Calculations on monoclinic Ga5 O12 Sc3 (Pc) with an optimally tuned hybrid (PBE-based) yield a tuned share of exact exchange at short range of 27.3 % and a spread of the Wannier function that it's tuned on of 1.01 Å². With the learned potential PET-MAD, we obtain for rhombohedral Au5 P2 Rb1 (R3m) a height above the crystal of the lowest other structure found, in a learned potential at its own relaxed structures of -162 meV per atom. Calculations on cubic Fe1 Rh2 Zn1 (Fm3̄m) with r2SCAN yield a magnetic moment of 1.1 μB per atom. Calculations on γ-cuprous iodide (F4̄3m) with r²SCAN+rVV10 yield a magnetic moment of 0.0 μB per atom.